With r2SCAN meta-GGA, we obtain for an O atom (bonded to 1 In and 2 Ga; 3.83 Å from the defect) at interstitial H (charge -1; as a hydroxyl; nearest metals Zn at 2.4 Å, In at 2.6 Å, In at 2.6 Å, Zn at 2.8 Å and In at 3.2 Å) in non-crystalline InGaZnO4 (remark: not checked against measurements; a learned potential made the glass; it may ionize in a larger cell; metals trap two of the electrons, and in HSE06 such forms are almost never as stable as charge +1; includes a lasting rearrangement of the glass; without the cell's charged background, about 0.2 eV higher per unit of positive charge; with the core hole its sign may differ) an initial-state O 1s binding-energy shift (relative to its element's mean in the defect-free film) of 0.06 eV and an initial-state O 1s binding-energy shift (relative to the same atom without the defect) of 0.14 eV.